compound & case & method & remark & result \\
\hline
bare (0001) face of cobalt & tetrakis(dimethylamido)hafnium adsorbed on a full inhibitor layer of butanal (bound by butanal → C4H7O* + ½ H2; 6.1 per nm²), 1.47 nm² surface unit cell & r²SCAN+rVV10 & not checked against measurements & molecular adsorption energy (negative if bound) -0.58 eV \\
bare TiN(100) & MoO2Cl2 adsorbed on a full inhibitor layer of octylphosphonic acid (bound by OctPO3H2 → PC8H18O3* + ½ H2; 5.0 per nm²), 1.78 nm² cell & transition-state theory on optB88-vdW//r²SCAN+rVV10 & not checked against measurements; with estimated vibrations & log10 of the molecular desorption rate constant in s⁻¹ at 250 °C 12.9 \\
amorphous HfO$_2$ surface with an OH density of 6.7 nm⁻² & HfCl4 adsorbed on a full inhibitor layer of 1,3-dimethylimidazol-2-ylidene (bound by IMe + H* → C5H9N2*; 0.8 per nm²), 1.19 nm² surface unit cell & r²SCAN+rVV10 & not checked against measurements; one patch of a glass that a learned potential made & molecular adsorption energy (negative if bound) -3.28 eV \\
Ru(0001), with a quarter layer of O in hcp hollows (2×2) & reaction HfCl4 → HfCl3* + Cl* at a full inhibitor layer of butanethiol (bound by BuSH → C4H9S* + ½ H2; 5.7 per nm²), 1.76 nm² cell, gas at 10 Pa & transition-state theory on optB88-vdW//r²SCAN+rVV10 & not checked against measurements; the inhibitors move aside, over an unknown barrier; the top may be a constrained point on the way into the layer; with estimated vibrations & log10[k(250 °C)/s⁻¹] for the adsorbed precursor state reacting -13.8 \\